gaseous ScH2⁻, singlet, anion of: scandium dihydride by ωB97M-V//ωB97X-D3(BJ) (remark: spin-contaminated) => ΔE_elec(triplet − singlet) 0.18 eV
pseudomorphic Au on Pt(111), 1 monolayer by r2SCAN+rVV10 (remark: the slab's magnetism may be an artefact) => work function 5.44 eV, nearest-neighbor distance from the first layer to substrate Pt 2.90 Å, Bader partial charge per atom in the first layer 0.00 e, abs(m_s) per atom in the topmost layer, Hirshfeld partitioning 0.00 μ_B, first moment of the top layer's d-projected DOS relative to E_F -3.68 eV